BeS2Zn (#8), (11-20) slab, 7.2 Å thick | HSE | specific surface energy 0.42 J m⁻²